DFT results

[rev-vdW-DF2] SiH2 adsorbed on Ni-terminated δ-Ni2Si(100) (axes b < a < c): shortest Si–Ni bond length between adsorbate and surface = 2.23 Å, nearest-neighbor distance from adsorbate Si to surface Si = 2.86 Å, shortest H–Ni bond length between adsorbate and surface = 1.62 Å, longest intra-adsorbate Si-H bond length = 1.67 Å
[rev-vdW-DF2] SiH3(NEt2) adsorbed on bare NiAl(110), undissociated, 1.08 molecules/nm²: shortest bond from adsorbate Si to surface Ni = 2.28 Å
[r2SCAN+rVV10] SiH4 on unpassivated NiSi(010) in Pnma notation (short axis = b), undissociated, 0.89 molecules/nm² (remark: the thin slab distorts; the surface is metastable, as it has a lower form; at best metastable, as a reacted form is lower in r2SCAN+rVV10): shortest bond from adsorbate Si to surface Ni = 2.32 Å, shortest bond from adsorbate H to surface Ni = 1.58 Å, largest Si-H bond length change upon adsorption = 0.199 Å
[rev-vdW-DF2] SiHI adsorbate on NiSi2(111), Si-terminated (remark: some starts fell apart, so it may be short-lived): shortest Si–Ni bond length between adsorbate and surface = 2.35 Å, nearest-neighbor distance from adsorbate Si to surface Si = 2.45 Å, intra-adsorbate Si–H bond length = 1.50 Å, intra-adsorbate Si–I bond length = 2.48 Å
[rev-vdW-DF2] SiH2CH3 adsorbed on the Ni (111) facet: shortest Si–Ni bond length between adsorbate and surface = 2.19 Å, shortest H–Ni bond length between adsorbate and surface = 1.55 Å, intra-adsorbate C–H bond length = 1.10 Å, intra-adsorbate C–Si bond length = 1.87 Å, intra-adsorbate Si–H bond length = 1.77 Å